With r²SCANh, we obtain for Li3B3N4 (Pbcm, No. 57) a magnetic moment of 0.00 μB per atom.

With r²SCAN+D3, we obtain for Cd3O(OH)4 (P-3m1) a magnetic moment of 0.00 μB per atom.

With r²SCAN, we obtain for Sc2FeRh5B2 (P4/mbm, No. 127) a magnetic moment of 0.47 μB per atom. As measured, it has a saturation moment per atom of 0.33 μB (ordered Ti3Co5B2 type, maximum measured value).

With r²SCAN+U, we obtain for iron(III) niobate (I4_1md, No. 109) a magnetic moment of 0.00 μB per atom.